{"compound": "Cu2Hg4Al2Te3Se5", "space_group": "Pm", "method": "r2SCAN meta-GGA", "density [g/cm³]": 6.660, "mean distance to the nearest neighbour [Å]": 2.518, "lattice constant a [Å]": 7.051, "lattice constant b [Å]": 8.393, "lattice constant c [Å]": 7.420, "β of the conventional cell [°]": 90.29}
{"compound": "ZnMoO4", "space_group": "C2/c", "method": "GGA-PBEsol", "density [g/cm³]": 5.509, "mean distance to the nearest neighbour [Å]": 1.831, "lattice constant a [Å]": 10.85, "lattice constant b [Å]": 5.773, "lattice constant c [Å]": 4.821, "β of the conventional cell [°]": 115.9, "experimental value": "ZnMoO4 (P-1): density 4.34 g/cm³"}
{"compound": "NiPd3Pt4Bi8", "space_group": "P-3m1", "method": "r2SCAN meta-GGA", "density [g/cm³]": 13.06, "mean distance to the nearest neighbour [Å]": 2.798, "lattice constant a [Å]": 8.642, "lattice constant c [Å]": 5.565, "mean distance from Ni to its 8 nearest neighbours [Å]": 2.801, "mean distance from Pd to its 8 nearest neighbours [Å]": 2.851}
{"compound": "Ca4Ir2Rh2AlGa", "space_group": "C2", "method": "r2SCAN meta-GGA", "density [g/cm³]": 6.910, "mean distance to the nearest neighbour [Å]": 2.696, "lattice constant a [Å]": 9.804, "lattice constant b [Å]": 5.725, "lattice constant c [Å]": 7.934, "β of the conventional cell [°]": 113.9}
{"compound": "Sc4In4Te3Se5", "space_group": "Cm", "method": "r2SCAN meta-GGA", "density [g/cm³]": 5.240, "mean distance to the nearest neighbour [Å]": 2.864, "lattice constant a [Å]": 13.86, "lattice constant b [Å]": 7.993, "lattice constant c [Å]": 9.249, "β of the conventional cell [°]": 118.8}
{"compound": "cesium selenite", "space_group": "P-3m1", "method": "HSE06 hybrid DFT", "density [g/cm³]": 4.236, "mean distance to the nearest neighbour [Å]": 2.206, "lattice constant a [Å]": 6.676, "lattice constant c [Å]": 7.977, "mean distance from Se to its 3 nearest neighbours [Å]": 1.691}
{"compound": "CoRu3Cu2Al6", "space_group": "I4mm", "method": "r2SCAN meta-GGA", "density [g/cm³]": 7.013, "mean distance to the nearest neighbour [Å]": 2.527, "lattice constant a [Å]": 4.240, "lattice constant c [Å]": 17.15, "mean distance from Ru to its 14 nearest neighbours [Å]": 2.724, "mean distance from Co to its 14 nearest neighbours [Å]": 2.717}
{"compound": "Mg3ZnMo4O16", "space_group": "C2", "method": "HSE06 hybrid DFT", "density [g/cm³]": 4.945, "mean distance to the nearest neighbour [Å]": 1.844, "lattice constant a [Å]": 9.385, "lattice constant b [Å]": 11.42, "lattice constant c [Å]": 6.776, "β of the conventional cell [°]": 134.0}
{"compound": "Ta5TiFe2", "space_group": "P-4m2", "method": "r2SCAN meta-GGA", "density [g/cm³]": 13.96, "mean distance to the nearest neighbour [Å]": 2.575, "lattice constant a [Å]": 5.044, "lattice constant c [Å]": 4.975, "mean distance from Ta to its 14 nearest neighbours [Å]": 2.917, "mean distance from Ti to its 14 nearest neighbours [Å]": 2.921}
{"compound": "Ta4C2SeS3", "space_group": "Pm", "method": "r²SCAN+D3(BJ)", "density [g/cm³]": 9.440, "mean distance to the nearest neighbour [Å]": 2.339, "lattice constant a [Å]": 5.690, "lattice constant b [Å]": 3.281, "lattice constant c [Å]": 8.902, "β of the conventional cell [°]": 102.4}
{"compound": "Mg4La4ZnCd3In4", "space_group": "P-43m", "method": "r2SCAN meta-GGA", "density [g/cm³]": 6.112, "mean distance to the nearest neighbour [Å]": 3.193, "lattice constant a [Å]": 7.438, "mean distance from Zn to its 8 nearest neighbours [Å]": 3.179, "mean distance from Cd to its 8 nearest neighbours [Å]": 3.235}
{"compound": "Ga3AlIn2Sb3As3", "space_group": "P1", "method": "GGA-PBEsol", "density [g/cm³]": 5.314, "mean distance to the nearest neighbour [Å]": 2.556, "lattice constant a [Å]": 6.016, "lattice constant b [Å]": 7.399, "lattice constant c [Å]": 8.559, "mean distance from In to its 4 nearest neighbours [Å]": 2.707}